Calculated properties

According to BEEF-vdW, TiSn2NbS8 (space group P3m1) has a formation energy of -0.78 eV/atom. According to LDA, SrAuAl2Ge (space group I4mm) (remark: doubtful: it includes the strain energy of another functional's geometry) has a formation energy of -0.64 eV/atom. At the PET-MAD-S 1.6 (machine-learned potential) level, FrK2Cu3Sb2 (space group R-3m) shows a formation energy of -0.31 eV/atom. According to r²SCAN+D3(BJ), Al2PAs (space group R-3m) (remark: doubtful: it includes the strain energy of another functional's geometry) has a formation energy of -0.32 eV/atom.